DFT results

## zinc-blende InAs (space group F-43m), Fe on In's site, neutral, 5 unpaired electrons
PBEsol (partly with r²SCAN force constants) + T-matrix and Boltzmann transport results
remark: the same calculation in r2SCAN missed its lab check; leaves out scattering by the defect's spin or reorientation; the host's gap nearly or wholly closes in this functional
critical defect concentration for a 10% drop in κL at 300 K: 2.6e+19 cm⁻³
critical defect concentration for a 50% drop in κL at 300 K: 4.3e+20 cm⁻³

## ZnInGaO4 (space group R3m, no. 160), Be atom occupying a Ga lattice site (Be_Ga), ordered approximant, -1 charged defect, excl. free-carrier scattering, directional avg.
PBEsol (partly with r²SCAN force constants) + T-matrix and Boltzmann transport results
remark: the same calculation in r2SCAN missed its lab check on dopants that give free carriers; the defect's scattering is probably a little low; the real, disordered material conducts heat much less well
critical defect concentration for a 10% drop in κL at 300 K: 5.9e+19 cm⁻³

## Si-I, substitutional Sb (Sb_Si), defect charge +1, carrier-phonon scattering not included
PBEsol (partly with r²SCAN force constants) + T-matrix and Boltzmann transport results
remark: the same calculation in r2SCAN missed its lab check on dopants that give free carriers
critical defect concentration for a 10% drop in κL at 300 K: 3.6e+18 cm⁻³
critical defect concentration for a 50% drop in κL at 300 K: 9.1e+19 cm⁻³

## wurtzite AlN (space group P63mc), Pt on Al's site, neutral, 3 unpaired electrons, averaged over directions
r²SCAN + T-matrix and Boltzmann transport results
remark: this method missed its lab check; leaves out scattering by the defect's spin or reorientation
critical defect concentration for a 10% drop in κL at 300 K: 2.1e+18 cm⁻³
critical defect concentration for a 50% drop in κL at 300 K: 4.6e+19 cm⁻³

## beta-Ga2O3 (space group C2/m, no. 12), As atom occupying a Ga lattice site (As_Ga), q = +2 defect on the Ga(oct) site, excl. free-carrier scattering, directional avg.
r²SCAN + T-matrix and Boltzmann transport results
remark: this method missed its lab check on dopants that give free carriers; the defect's scattering is probably a little low
critical defect concentration for a 10% drop in κL at 300 K: 1.3e+20 cm⁻³

## 3C-SiC (space group F-43m, no. 216), Mn atom occupying a Si lattice site (Mn_Si), q = +1, 2S = 2, no scattering by free electrons or holes
r²SCAN + T-matrix and Boltzmann transport results
remark: this method missed its lab check on dopants that give free carriers; the defect's scattering is probably a little low; leaves out scattering by the defect's spin or reorientation; may not be converged in the phonon mesh
critical defect concentration for a 10% drop in κL at 300 K: 6.5e+18 cm⁻³
critical defect concentration for a 50% drop in κL at 300 K: 1.4e+20 cm⁻³

## C (space group Fd-3m, no. 227), substitutional Mg (Mg_C), q = +1, 2S = 3, no scattering by free electrons or holes
r²SCAN + T-matrix and Boltzmann transport results
remark: this method missed its lab check on dopants that give free carriers; leaves out scattering by the defect's spin or reorientation
critical defect concentration for a 10% drop in κL at 300 K: 1.7e+18 cm⁻³
critical defect concentration for a 50% drop in κL at 300 K: 2.5e+19 cm⁻³

## zincblende GaSb, Zn atom occupying a Ga lattice site (Zn_Ga), defect charge -1, carrier-phonon scattering not included
r²SCAN + T-matrix and Boltzmann transport results
remark: this method missed its lab check on dopants that give free carriers; the defect's scattering is probably a little low
critical defect concentration for a 10% drop in κL at 300 K: 1.2e+20 cm⁻³

## zincblende Ge0.5Si0.5, interstitial Cu atom (Cu_i), ordered model, q = +1, without phonon-carrier scattering
r²SCAN + T-matrix and Boltzmann transport results
remark: this method missed its lab check on dopants that give free carriers; the real, disordered material conducts heat much less well; rough, as an atom is too loosely held to be harmonic
critical defect concentration for a 10% drop in κL at 300 K: 9.5e+17 cm⁻³
critical defect concentration for a 50% drop in κL at 300 K: 4.3e+19 cm⁻³

## zincblende InP, interstitial Li atom (Li_i), defect charge +1, carrier-phonon scattering not included
HSE06 (partly with r²SCAN force constants) + T-matrix and Boltzmann transport results
remark: the same calculation in r2SCAN missed its lab check on dopants that give free carriers; the defect's scattering is probably a little low
critical defect concentration for a 10% drop in κL at 300 K: 1.8e+19 cm⁻³
critical defect concentration for a 50% drop in κL at 300 K: 2.8e+20 cm⁻³

## B3 AlP, Y atom occupying an Al lattice site (Y_Al), zero net charge
PBEsol (partly with r²SCAN force constants) + T-matrix and Boltzmann transport results
remark: the same calculation in r2SCAN missed its lab check; from a small supercell, whose images affect the defect strongly
critical defect concentration for a 10% drop in κL at 300 K: 2.3e+18 cm⁻³
critical defect concentration for a 50% drop in κL at 300 K: 6.5e+19 cm⁻³

## wurtzite GaN (space group P63mc, no. 186), S atom occupying a N lattice site (S_N), q = +1, w/o free-carrier scattering, directional avg.
PBEsol (partly with r²SCAN force constants) + T-matrix and Boltzmann transport results
remark: the same calculation in r2SCAN missed its lab check on dopants that give free carriers; the defect's scattering is probably a little low
critical defect concentration for a 10% drop in κL at 300 K: 1.6e+19 cm⁻³
critical defect concentration for a 50% drop in κL at 300 K: 2.8e+20 cm⁻³

## zinc-blende GaAs (space group F-43m), Sb on As's site, neutral
PBEsol (partly with r²SCAN force constants) + T-matrix and Boltzmann transport results
remark: the same calculation in r2SCAN missed its lab check
critical defect concentration for a 10% drop in κL at 300 K: 3.9e+19 cm⁻³
critical defect concentration for a 50% drop in κL at 300 K: 8.7e+20 cm⁻³

## B1 MgO, Ge atom occupying a Mg lattice site (Ge_Mg), zero net charge
HSE06 (partly with r²SCAN force constants) + T-matrix and Boltzmann transport results
remark: the same calculation in r2SCAN missed its lab check
critical defect concentration for a 10% drop in κL at 300 K: 3e+19 cm⁻³
critical defect concentration for a 50% drop in κL at 300 K: 4.8e+20 cm⁻³

## bixbyite In2O3, As atom occupying an In lattice site (As_In), +2 charge state on the S6 indium site, excluding phonon scattering by free carriers
HSE06 (partly with r²SCAN force constants) + T-matrix and Boltzmann transport results
remark: the same calculation in r2SCAN missed its lab check on dopants that give free carriers; the defect's scattering is probably a little low
critical defect concentration for a 10% drop in κL at 300 K: 1.4e+20 cm⁻³

## alpha-Al2O3 (space group R-3c, no. 167), vacancy on Al's site, q = -3, w/o free-carrier scattering, directional avg.
PBEsol (partly with r²SCAN force constants) + T-matrix and Boltzmann transport results
remark: the same calculation in r2SCAN missed its lab check on dopants that give free carriers; the defect's scattering is probably a little low; the change in the bonds probably reaches beyond the atoms calculated; a lower structure may have been missed; this charge state may not be the stable one
critical defect concentration for a 10% drop in κL at 300 K: 3e+19 cm⁻³
critical defect concentration for a 50% drop in κL at 300 K: 5e+20 cm⁻³

## wurtzite ZnO (space group P63mc, no. 186), Ta atom occupying a Zn lattice site (Ta_Zn), q = +3, w/o free-carrier scattering, directional avg.
r²SCAN + T-matrix and Boltzmann transport results
remark: this method missed its lab check on dopants that give free carriers; the defect's scattering is probably a little low
critical defect concentration for a 10% drop in κL at 300 K: 3.8e+18 cm⁻³
critical defect concentration for a 50% drop in κL at 300 K: 5.8e+19 cm⁻³

## wurtzite BeO (space group P63mc, no. 186), C atom occupying a Be lattice site (C_Be), charge state -4, off-site C (interstitial–vacancy-like), free-carrier scattering neglected, directionally averaged
PBEsol (partly with r²SCAN force constants) + T-matrix and Boltzmann transport results
remark: the same calculation in r2SCAN missed its lab check on dopants that give free carriers; the defect's scattering is probably a little low
critical defect concentration for a 10% drop in κL at 300 K: 2.7e+18 cm⁻³
critical defect concentration for a 50% drop in κL at 300 K: 2.8e+19 cm⁻³

## diamond-cubic Ge, substitutional Cu (Cu_Ge), defect charge -3, carrier-phonon scattering not included
PBEsol (partly with r²SCAN force constants) + T-matrix and Boltzmann transport results
remark: the same calculation in r2SCAN missed its lab check on dopants that give free carriers; from a small supercell, whose images affect the defect strongly; the host's gap nearly or wholly closes in this functional; sensitive to a small gap between the defect's levels
critical defect concentration for a 10% drop in κL at 300 K: 1.2e+19 cm⁻³
critical defect concentration for a 50% drop in κL at 300 K: 2.3e+20 cm⁻³

## c-BAs, interstitial Si atom (Si_i), defect charge +2, carrier-phonon scattering not included
PBEsol (partly with r²SCAN force constants) + T-matrix and Boltzmann transport results
remark: the same calculation in r2SCAN missed its lab check on dopants that give free carriers; from a small supercell, whose images affect the defect strongly
critical defect concentration for a 10% drop in κL at 300 K: 3.3e+17 cm⁻³
critical defect concentration for a 50% drop in κL at 300 K: 3.7e+18 cm⁻³

## beta-Si3N4, C atom occupying a Si lattice site (C_Si), q = -2, C displaced from the lattice site, without electron-phonon scattering, isotropic average
PBEsol (partly with r²SCAN force constants) + T-matrix and Boltzmann transport results
remark: the same calculation in r2SCAN missed its lab check on dopants that give free carriers; the defect's scattering is probably a little low; this method makes the pure crystal's conductivity far too high; a defect's relative effect may be much too large
critical defect concentration for a 10% drop in κL at 300 K: 9.5e+18 cm⁻³
critical defect concentration for a 50% drop in κL at 300 K: 1.4e+20 cm⁻³

## monoclinic ZrO2 (space group P21/c), B on Zr's site, charge -1, B relaxed off the site, like an interstitial beside a vacancy, no free-carrier scattering, averaged over directions
HSE06 (partly with r²SCAN force constants) + T-matrix and Boltzmann transport results
remark: the same calculation in r2SCAN missed its lab check on dopants that give free carriers; the defect's scattering is probably a little low; the host's anharmonic force constants fit less well than usual
critical defect concentration for a 10% drop in κL at 300 K: 3.9e+19 cm⁻³
critical defect concentration for a 50% drop in κL at 300 K: 5.7e+20 cm⁻³

## m-HfO2, interstitial H atom (H_i), q = +1, w/o free-carrier scattering, directional avg.
HSE06 (partly with r²SCAN force constants) + T-matrix and Boltzmann transport results
remark: the same calculation in r2SCAN missed its lab check on dopants that give free carriers; the defect's scattering is probably a little low; the host's anharmonic force constants fit less well than usual
critical defect concentration for a 10% drop in κL at 300 K: 2.5e+20 cm⁻³

## B3 AlSb, Te atom occupying a Sb lattice site (Te_Sb), defect charge +1, carrier-phonon scattering not included
r²SCAN + T-matrix and Boltzmann transport results
remark: this method missed its lab check on dopants that give free carriers; the defect's scattering is probably a little low
critical defect concentration for a 10% drop in κL at 300 K: 6.4e+19 cm⁻³